DFT results

Calculations on a substitutional iridium impurity at the silicon site in α-quartz silica (space group P3_221, #154) (charge +2, spin 1/2, about C2 symmetry, nucleus: O with 1 Si at 1.74 Å and 1 Ir at 1.80 Å, 1.8 Å from the atom with the most spin, mean of 2 alike) with r2SCAN on HSE06 geometries yield a nuclear quadrupole coupling constant of ¹⁷O of -8.48 MHz and a Voronoi atomic spin population ρ of 0.129 electrons.
With DD-PBE0 on HSE06 geometries, we obtain for a hafnium vacancy in monoclinic hafnium oxide (charge +1, spin 1/2, about C1 symmetry, nucleus: O with 3 Hf at 2.04 to 2.10 Å, 2.82 Å from the atom with the most spin) (remark: a lower, rearranged state exists; the state is in doubt; the sign means little, as η is near 1) a nuclear quadrupole coupling constant of ¹⁷O of 0.94 MHz.
Calculations on N on O's site in θ-Al2O3 (space group C2/m) (charge 0, spin 1/2, on the O site with 3 Al at a mean 1.79 Å, about Cs symmetry, nucleus: O with 3 Al at 1.76 to 1.88 Å, 2.9 Å from the atom with the most spin) with r2SCAN on HSE06 geometries yield a nuclear quadrupole coupling constant of ¹⁷O of 3.53 MHz and a Voronoi atomic spin population ρ of 0.023 electrons.
Calculations on a substitutional aluminum impurity at the titanium site adjacent to an oxygen vacancy in rutile titanium dioxide (charge 0, spin 1/2, about C1 symmetry, nucleus: O with 3 Ti at 1.86 to 2.00 Å, 2.0 Å from the atom with the most spin) with PBEsol on HSE06 geometries (remark: the sign means little, as η is near 1) yield a nuclear quadrupole coupling constant of ¹⁷O of 0.81 MHz.
Calculations on Si on Ga's site next to a vacancy of Zn in InGaZnO4 (space group P2/m) (Ga and Zn ordered in rows, charge 0, spin 1/2, about C1 symmetry, nucleus: O with 1 Ga at 1.89 Å and 1 Zn at 1.99 Å, with the most spin) with r2SCAN on HSE06 geometries (remark: this charge is never the stable one) yield a nuclear quadrupole coupling constant of ¹⁷O of -11.9 MHz and a Voronoi atomic spin population ρ of 0.762 electrons.
With r2SCAN on HSE06 geometries, we obtain for a substitutional iron impurity at the zinc site in wurtzite zinc oxide (charge +1, spin 5/2, about C3v symmetry, nucleus: O with 4 Zn at 1.96 to 2.00 Å, 3.21 Å from the atom with the most spin) a nuclear quadrupole coupling constant of ¹⁷O of 0.22 MHz and a Voronoi atomic spin population ρ of -0.001 electrons.
With r2SCAN on HSE06 geometries, we obtain for a substitutional lanthanum impurity at the zirconium site in monoclinic zirconia (charge 0, spin 1/2, about C1 symmetry, nucleus: O with 1 O at 2.10 Å and 4 Zr at 2.21 to 2.47 Å, 2.1 Å from the atom with the most spin) (remark: a lower, rearranged state exists) a nuclear quadrupole coupling constant of ¹⁷O of -6.65 MHz and a Voronoi atomic spin population ρ of 0.432 electrons.
With r2SCAN on HSE06 geometries, we obtain for Al on Zr's site in HfZrO4 (space group Pc) (polar orthorhombic phase, Hf and Zr in alternate (001) planes, charge 0, spin 1/2, about C1 symmetry, nucleus: O with 1 Al at 1.97 Å, 1 Hf at 2.35 Å and 1 Zr at 2.47 Å, with the most spin) (remark: a lower, rearranged state exists) a nuclear quadrupole coupling constant of ¹⁷O of -11.9 MHz and a Voronoi atomic spin population ρ of 0.751 electrons.